Calculations on a C dangling bond (backed by three Si, a C adatom over a second-layer C) with added SH near the interface of SiO2 on the polar faces of 4H-SiC (0.4 Å into the amorphous SiO2 from interface 1, the Si face, (0001), of 4H-SiC against SiO2) with r2SCAN (remark: one site in one model; a lower structure may be missing; the passivant also bonds to other atoms; the defect moves or rebonds away from this site; the same calculation in HSE06 missed its lab check) yield a (+2/+1) charge transition level above the VBM of 4H-SiC of 0.31 eV.